O_N substitutional defect near the Si$_{3}$N$_{4}$/GaN interface, polar-face model, 1.4 Å deep in GaN, interface 1, Ga-face (0001) GaN/Si$_{3}$N$_{4}$ | TASK (remark: one site in one model; one charge is only metastable; the same calculation in HSE06 missed its lab check) | ε(+1/-1) − E$_{VBM}$, GaN: 3.47 eV